First-principles data

* Al₃InN₆Y₂ (space group P1): PET-OMAD-S (machine-learned potential) lowest ω_opt(Γ) (< 0 if imaginary) 95.19 1/cm
* C2H7N3O2 (space group P-1): mBJ conduction-band effective mass 5.39 m₀
* Fe3Co2PtNi6 (space group Pm): GGA-PBEsol heat of formation -0.05 eV per atom
* Sr2SI2 (space group R-3m): BEEF-vdW C13 6.25 GPa, C33 18.01 GPa, C44 3.69 GPa, Poisson's ratio (Voigt–Reuss–Hill average) 0.276